DFT results

monoclinic S4Se4Sn3Ta (space group P2/m, #10), tellurium incorporated on the sulfur sublattice (next to 2 Sn and 1 Ta), site fraction 1/8 by optB88-vdW -> density of states within about 0.4 eV of the Fermi energy 0.213 states/eV per atom
Zr4GaC2P (space group P-6m2), Hf substituting for Zr (site 2 of 2), 25% Hf by r2SCAN -> unit cell dimension a 3.391 Å, lattice parameter c 13.03 Å, mean dopant–neighbour distance over the 3 closest atoms 2.289 Å, relative change in volume per atom -1.260 %
monoclinic Ag2Al2SSe3 (100) surface (space group C2, #5), film thickness 16.3 Å by PBEsol -> specific surface energy 0.75 J m⁻²
hexagonal AsSe3Ti3 (10-10) surface (space group P63/m, #176), film thickness 8.5 Å by rMS-RPBEl -> density of states within about 0.2 eV of the Fermi energy 0.467 states/eV per atom
hexagonal vanadium molybdenum niobium selenide VMo2NbSe8 (space group P-6m2, #187), phosphorus incorporated on the selenium sublattice (site 4 of 4), site fraction 1/24 by rVV10 -> largest atomic spin magnetic moment 0.936 Bohr magnetons
Zr2AlN (space group R-3m), (11-20) surface, 4.8 Å film by r²SCAN+rVV10 -> E_vac − E_F 3.45 eV
triclinic Ge6S3SeTe2 (space group P1, #1), arsenic incorporated on the tellurium sublattice (site 1 of 2), site fraction 1/4 by PBEsol -> unit cell dimension a 3.874 Å, cell length b 7.014 Å, lattice parameter c 10.27 Å, mean dopant–neighbour distance over the 6 closest atoms 2.705 Å, relative change in volume per atom -4.069 %
NaReO4 (space group I41/a), (001) surface, 8.7 Å film by HSE06@PBE -> calculated minimum direct energy gap 5.229 eV
tetragonal beryllium silver tin sulfide BeAg2SnS4 (space group I-4, #82) by PBEsol -> calculated band gap 0.85 eV
tetragonal intermetallic In10Sn4Bi (space group I4/m, #87), neutral bismuth self-interstitial, relative to the pure elements, supercell of 30 atoms by HSE06 (remark: doubtful: it includes the strain energy of another functional's geometry) -> energy of formation -0.22 eV
Hf3Te (space group I-4), (110) surface, 7.9 Å film by HSE06 -> density of states within about 0.2 eV of the Fermi energy 0.504 states/eV per atom
tetragonal intermetallic Ti4CoSn (space group P4/mcc, #124) by LDA -> calculated band gap 0.00 eV
monoclinic AsS5Sc6 (010) surface (space group C2/m, #12), film thickness 16.5 Å by rev-vdW-DF2 (remark: doubtful: it includes the strain energy of another functional's geometry) -> specific surface energy 1.25 J m⁻²
Ti3Pt3Ge2Si (space group Imm2), neutral Pt-on-Ge antisite, 36-atom cell by HSE06 (remark: doubtful: the moment doesn't fit the electron count, so bands are partly filled on this k-mesh) -> calculated max. energy gap near E_F 0.840 eV, calculated energy gap between occupied and unoccupied states 0.000 eV, total spin magnetic moment of the cell 1 Bohr magnetons, largest atomic spin magnetic moment 0.192 Bohr magnetons
monoclinic cesium tetrafluoroaurate(III) (CsAuF4) (space group C2/m, #12), platinum incorporated on the gold sublattice (site 2 of 2), site fraction 1/4 by r2SCAN -> calculated max. energy gap near E_F 1.494 eV, calculated energy gap between occupied and unoccupied states 0.512 eV
monoclinic Bi2Cu2LaO4S2 (space group C2/m, #12), iodine incorporated on the sulfur sublattice, site fraction 1/8 by SG4 (remark: doubtful: it includes the strain energy of another functional's geometry) -> substitution energy -0.37 eV